Computed values

We ran DFT (r2SCAN) on an O atom (bonded to 1 In and 1 Ga; 3.28 Å from the defect) at an O vacancy (charge 0; the missing O was bonded to 1 In, 1 Ga and 2 Zn; nearest metals Ga at 1.7 Å, Zn at 1.7 Å, In at 2.6 Å, Zn at 2.8 Å and Ga at 3.7 Å) in amorphous InGaZnO4 (cooled at 3 K/ps) (remark: not checked against measurements; a learned potential made the glass; with the core hole its sign may differ) and found that its O 1s binding energy shift without final-state effects, relative to the O average in the defect-free film is -0.65 eV and its initial-state oxygen 1s core-electron binding energy minus that of the same atom without the defect is -0.05 eV.